Calculated properties

Formula; System; Theory; Remark; Result
near-interface N_O in an a-HfO₂/a-SiO₂ stack; within a-HfO₂, 1.3 Å beyond interface 1, first shell of 3 Hf; r²SCAN; "one site in one model; includes a wider rearrangement of the stack; not converged with the cell's size; an unsure charge correction; the same calculation in HSE06 missed its lab check"; effective U for charge state +2 1.17 eV
interstitial O near the interface of SiO2 on the polar faces of 4H-SiC (model 3); 0.7 Å into the amorphous SiO2 from interface 1, the Si face, (0001), of 4H-SiC against SiO2, bonded to 1 C + 1 Si at charge +2, bonded to 2 Si at charge -2; r²SCAN; "one site in one model; the same calculation in HSE06 missed its lab check"; effective U for charge state +1 -0.15 eV
a Ge vacancy near the interface of SiO2 on Si0.5Ge0.5(001) strained to Si; 3.3 Å into the Si0.5Ge0.5 from interface 2, at a site bonded to 2 Ge + 2 Si; HSE; "one site in one model; a nearby site is lower; a lower state of another sort isn't counted; not converged with the cell's size; this method missed its lab check"; effective U for charge state 0 0.22 eV